Crystal	Method	Result
As substituting for Si on the film side of the interface between Si and amorphous Ti0.50Si0.50 (sample 4, site 5, coordinated by 7 Ti and 1 Si)	HSE06 (our DFT code, unrelaxed)	E_seg (bulk → site) -0.853 eV; electron Schottky barrier shift ΔφBn -0.120 eV
a-Ti0.50Si0.50/Si (contact sample 10, dopant: In_Si, plane 2, site 1, NN: 4 Si)	r2SCAN (VASP, relaxed)	E_seg (bulk → site) -0.649 eV; electron Schottky barrier shift ΔφBn 0.243 eV; dopant-induced volume change 6.57 Å^3
In_Si in layer 1 of the a-Ti0.50(Si,Ge)0.50/Si0.5Ge0.5 contact (wide sample 9, site 2, coordination: 1 Ti, 1 Ge, 3 Si)	PET-MAD (a learned potential, unrelaxed)	E_seg (bulk → site) -0.565 eV
Se substituting for Si on the film side of the interface between Si and amorphous Ti0.50Si0.50 (sample 8, site 7, coordinated by 6 Ti and 2 Si)	r2SCAN (VASP, relaxed)	E_seg (bulk → site) -1.55 eV; electron Schottky barrier shift ΔφBn -0.0518 eV; dopant-induced volume change -1.71 Å^3
S-for-Ge substitution at site 4 in plane 1 of the a-Ti0.50(Si,Ge)0.50-on-Si0.5Ge0.5 contact (coordination 3 Ti + 2 Ge + 1 Si, sample 22)	r2SCAN (VASP, relaxed)	E_seg (bulk → site) -1.78 eV; electron Schottky barrier shift ΔφBn -0.0984 eV; dopant-induced volume change 4.15 Å^3
tin replacing silicon at site 4 (surrounded by 1 Ti and 4 Si) in atomic plane 2 of sample 15 of an amorphous Ti0.50Si0.50 contact on silicon	r2SCAN (VASP, relaxed, force limit: 0.01, spin orbit: False)	E_seg (bulk → site) -0.219 eV; electron Schottky barrier shift ΔφBn -0.0346 eV; dopant-induced volume change 9.10 Å^3
wide model 1 of the a-Ti0.50(Si,Ge)0.50/Si0.5Ge0.5 interface with P_Ge in plane 2 (site 3, first shell of 2 Ge and 2 Si)	r2SCAN (VASP, relaxed)	E_seg (bulk → site) -1.05 eV; electron Schottky barrier shift ΔφBn -0.154 eV; dopant-induced volume change -2.20 Å^3
a-Ni0.50Si0.50/Si (contact sample 4, dopant: Sb_Si, plane 4, site 3, NN: 4 Si)	r2SCAN (VASP, relaxed)	E_seg (bulk → site) -0.633 eV; electron Schottky barrier shift ΔφBn -0.974 eV; dopant-induced volume change 8.51 Å^3
amorphous Ti0.33(Si,Ge)0.67 contact to Si0.5Ge0.5 with As replacing Ge at film site 5 (neighbors: 3 Ti + 2 Si, sample 3)	r2SCAN (VASP, relaxed)	E_seg (bulk → site) -1.22 eV; electron Schottky barrier shift ΔφBn 0.0254 eV; dopant-induced volume change -2.81 Å^3
Se_Ge on the film side of the a-Ti0.50(Si,Ge)0.50/Si0.5Ge0.5 contact (sample 10, site 2, neighbors: 5 Ti + 1 Ge + 1 Si)	PET-MAD (a learned potential, unrelaxed)	E_seg (bulk → site) -2.06 eV
Ga replacing Si in atomic layer 2 of the interface between amorphous Ti0.50(Si,Ge)0.50 and Si0.5Ge0.5 (site 3, coordinated to 2 Ge and 2 Si, wide sample 6)	r2SCAN (VASP, relaxed)	E_seg (bulk → site) -0.277 eV; electron Schottky barrier shift ΔφBn 0.186 eV; dopant-induced volume change 0.0848 Å^3
aluminum replacing silicon at site 3 (surrounded by 1 Ti and 4 Si) in atomic plane 2 of sample 1 of an amorphous Ti0.62Si0.38 contact on silicon	r2SCAN (VASP, relaxed)	E_seg (bulk → site) -1.07 eV; electron Schottky barrier shift ΔφBn 0.239 eV; dopant-induced volume change 3.81 Å^3